Computed values

In$_{2}$SeS, 2D sheet by HSE06@PBE (remark: doubtful) -> electron affinity 4.30 eV
Sb$_{2}$Ge$_{2}$S$_{5}$, 2D sheet by DFT-LDA -> electron affinity 5.10 eV
InS (indium monosulfide), 2D sheet, +0.75% uniaxial strain in its plane, at right angles to a shortest lattice vector by DFT (PBEsol) -> electron affinity 4.79 eV
Sb$_{3}$BiSe$_{2}$Te$_{4}$, 2D sheet by HSE06@PBE -> electron affinity 4.27 eV
InBr (indium(I) bromide), 2D sheet by PW91 -> electron affinity 2.57 eV
GeSb$_{2}$Se$_{2}$Te$_{2}$, 2D sheet by PBE0@PBE (remark: doubtful) -> electron affinity 4.61 eV
GaAsP$_{2}$, 2D sheet, +1.5% uniaxial strain along a shortest lattice vector by WC (remark: doubtful) -> electron affinity 5.36 eV
WMoSe$_{4}$, 2D sheet, +3.6% uniaxial strain in its plane, at right angles to a shortest lattice vector by HSE06 hybrid DFT -> electron affinity 3.75 eV
Bi$_{2}$Te$_{3}$ (bismuth telluride), 2D sheet by HSE06 hybrid DFT -> electron affinity 4.07 eV
WSSe, 2D sheet by HSE06 hybrid DFT -> electron affinity 3.62 eV
SnSb2Te4, sheet by r2SCAN meta-GGA -> electron affinity 4.24 eV
ZrNBr (zirconium nitride bromide), 2D sheet, on the lattice of ZrNCl by DFT (PBEsol) -> electron affinity 4.57 eV